Formula & System & Functional & Remark & ⁷⁵As isotropic hyperfine coupling constant a_iso [MHz] & Axial hyperfine interaction parameter b for ⁷⁵As (where A∥ = a + 2b) [MHz] \\
\hline
gallium(III) arsenide & nearest-neighbor Si_As–Ga_As pair, charge 0, spin 1/2, about C1 symmetry, nucleus: As with 4 Ga at 2.45 to 2.47 Å, 4.01 Å from the atom with the most spin & HSE06 & sensitive to the k-mesh; the isotropic part lacks core polarization; in a test radical the isotropic part was over 25% off the all-electron value & 28.8 & 25.5 \\